First-principles data

rev-vdW-DF2 run on tantalum(IV) sulfide, sheet, two layers, parallel, S over Ta finished: density of states within about 0.2 eV of the Fermi level = 0.515 states/eV per atom, binding energy of the two layers = 0.382 J/m²
LDA run on niobium disulphide, sheet, two layers, parallel, S over a deeper S finished: density of states within about 0.2 eV of the Fermi level = 0.641 states/eV per atom
PBE+D3(BJ) run on vanadium disulfide, sheet finished: density of states within about 0.2 eV of the Fermi level = 0.342 states/eV per atom, spin polarisation near the Fermi level = -8.44 %, largest spin moment on one atom = 0.868 μB
LDA run on HfSeTe, sheet, two layers, turned 180°, Te over Te finished: density of states within about 0.2 eV of the Fermi level = 0.241 states/eV per atom
LDA run on YInCl₂, sheet, two layers, turned 180°, Cl over In finished: density of states within about 0.2 eV of the Fermi level = 0.992 states/eV per atom, binding energy of the two layers = 0.196 J/m²
PBE+D3(BJ) run on niobium diselenide, sheet, two layers, turned 180°, Se over a hollow finished: density of states within about 0.2 eV of the Fermi level = 0.863 states/eV per atom, binding energy of the two layers = 0.612 J/m²
LDA run on B₂CTe, sheet, two layers, parallel, B over B finished: density of states within about 0.2 eV of the Fermi level = 0.325 states/eV per atom
LDA run on ferrous bromide, sheet, two layers, turned 180°, Br over Br finished: density of states within about 0.2 eV of the Fermi level = 1.018 states/eV per atom, spin polarisation near the Fermi level = -100 %, largest spin moment on one atom = 3.442 μB
optB86b-vdW run on HfSTe, sheet, two layers, parallel, S over S finished: density of states within about 0.2 eV of the Fermi level = 0.223 states/eV per atom
LDA run on Al₂PbGeI₂, sheet, two layers, parallel, I over Pb finished: density of states within about 0.2 eV of the Fermi level = 0.342 states/eV per atom
PBE+D3(BJ) run on TaSe2, sheet finished: density of states within about 0.2 eV of the Fermi level = 0.802 states/eV per atom